tetragonal TaAl<sub>3</sub> (I4/mmm), D0_22, uniaxial-stress compression along [001], lateral stresses relaxed to zero by r2SCAN (remark: not checked against measurements) → ideal strength in compression (first peak of true stress vs. strain) 35.6 GPa, engineering compressive strain at the ideal compressive strength 14 %, ratio of theoretical strength to Young's modulus (σ<sub>th</sub>/E) 0.125